First-principles data

PET-MAD-S 1.6 (machine-learned potential) run on ZrCaH6 (space group #225) finished: lowest optical phonon at the zone centre (negative if imaginary) = -514.6 cm⁻¹